Calculated properties

- Mg3Fe3(PO4)4 (space group P1): r2SCANh theoretical direct band gap 2.83 eV, density ρ 3.21 g cm⁻³, decomposition energy (negative if stable) 5 meV per atom
- CdAs2 (space group I4_122): r2SCAN+D4 with independent particles and HSE06's gap, where absorption reaches 1 per μm (remark: by direct transitions alone, 0.78 eV above the indirect gap) photon energy at which the absorption coefficient reaches 1 μm⁻¹ 1.71 eV
- (11-21)-oriented NbCrGe surface (space group P-62m): r2SCAN+rVV10 γ_surf 2.12 J/m2
- BaSn2 (space group P6_3/mmc): DFT-r2SCAN intrinsic resistivity at 300 K 54.9 μΩ cm
- Sm2Ti2O7 (space group Fd-3m), temperature: 300: Boltzmann equation in the hybrid HSE06 mean frequency-normalised phonon linewidth at room temperature from HSE06 Boltzmann transport 32.90 %
- Hf5Sn3C (space group P63/mcm), (11-20) surface: DFT-r2SCAN work function 4.47 eV
- Al4Se3 (space group Pnnm), (100) surface: r2SCAN+rVV10 γ_surf 0.45 J/m2
- BaSrMgTeO6 (space group P4/nmm): DFT-HSE06 net magnetic moment μ 0.00 Bohr magnetons per atom